Calculated properties

At the LAK + defect scattering theory level, boron incorporated on the silicon sublattice in NbSi2 (P6222) (remark: not checked against measurements) shows a direction-averaged residual resistivity per atomic percent in the dilute limit of 5.17 μΩ cm per at.%.
At the transition-state theory on rev-vdW-DF2//r²SCAN+rVV10 level, the reaction N-H* + HfCl4 → N-HfCl3* + HCl at a full inhibitor layer of 2,2,6,6-tetramethyl-3,5-heptanedione (enol) (bound by Hthd + NH2* → C11H19O2* + NH3; 1.7 per nm²), less one molecule per cell, on NH2/NH-terminated amorphous Si3N4 (4.3 NH2/nm², 4.3 NH/nm²) (1.16 nm² cell, gas at 10 Pa) (remark: not checked against measurements; its edge-sharing tetrahedra may be unusually reactive; one patch of a glass that a learned potential made; the reference layer relaxed to a lower form; the slab has a lower form; with estimated vibrations) shows a log10(net TOF / s⁻¹) at 150 °C, without competing reactions of -0.7, a log10(net TOF / s⁻¹) at 250 °C, without competing reactions of 1.9 and a log10(net TOF / s⁻¹) at 350 °C, without competing reactions of 3.1.
At the transition-state theory on ωB97M(2)//PBE0-D3(BJ) level, the gas-phase reaction Ga(tBu)Cl2 → GaHCl2 + Me2C=CH2 (remark: not checked against measurements) shows a log10 of the high-pressure-limit unimolecular rate constant k∞ in s⁻¹ at 200 °C of -9.7, a log10 of the high-pressure-limit unimolecular rate constant k∞ in s⁻¹ at 300 °C of -5.8 and a log10 of the high-pressure-limit unimolecular rate constant k∞ in s⁻¹ at 400 °C of -3.0.
At the r²SCAN+rVV10 level, the reaction Si-O + H2O → Si-OH + H-O of one molecule with one Si-O bond in bond-switch-generated a-SiO2 of normal density (at one 1.63 Å bond picked for a low transition state, with the attacked Si bonded to 4 O, and the leaving O to 2 Si at an angle of 130° to the bond, before the molecule comes) (remark: the glass is a bond-switching model) shows a net atomic charge on the attacked Si (Bader) of 3.26 e and a Bader charge q(O) of the leaving atom of -1.62 e.
According to PW6B95-D3(BJ)//ωB97X-D3(BJ), the reactant complex of the gas-phase reaction Al(CH3CH(CH3)O)(CH3)2 + SiF(OH)(OSiH3)2 → Al(OSiF(OSiH3)2)(CH3CH(CH3)O)(CH3) + CH4 (singlet; second reactant: a molecular model of a silanol beside a fluoride; surface modeled: silica) (remark: not checked against measurements) has an enthalpy relative to the separated reactants at 298 K of -98.0 kJ mol⁻¹.
At the ωB97M-V//ωB97X-D3(BJ) level, dissociative electron ionisation of an isolated MoF4(NH2) molecule giving neutral MoF3(NH2), F⁺ and 2 outgoing electrons (remark: not checked against measurements) shows an Eth (thermochemical, 0 K) of 21.97 eV.
At the r²SCAN ΔSCF on r²SCAN+rVV10 geometries level, a surface O atom (bonded to 3 Hf; 3.8 Å below the adsorbate-free surface's top heavy atom) beside intact adsorbed MoOCl4 on amorphous HfO2 surface at a coverage of 6.7 OH per nm² (coverage 0.84 per nm²) (remark: its lab check passed, but had no case like this; one small patch, and a learned potential made the glass; at best metastable, as a reacted form is lower; a bond of the surface opens) shows an O 1s binding energy (referenced to the vacuum level of the adsorbate-free surface, calibrated to one measured line) of 534.48 eV, a ΔBE(O 1s) vs. the substrate peak of 0.13 eV, an initial-state contribution to the O 1s core-level shift relative to the substrate peak of 0.10 eV and an O 1s final-state shift vs. the substrate line of 0.03 eV.
According to HSE06 (partly with r²SCAN force constants) + T-matrix and Boltzmann transport, nickel incorporated on the gallium sublattice in monoclinic Ga2O3 (octahedral Ga site, charge -1, 2 unpaired electrons, no free-carrier scattering, 1e20 defects/cm³, averaged over directions) (remark: the same calculation in r2SCAN missed its lab check on dopants that give free carriers; leaves out scattering by the defect's spin or reorientation) has a lattice thermal conductivity at room temperature with defect scattering from the mass difference only of 16.2 W/mK.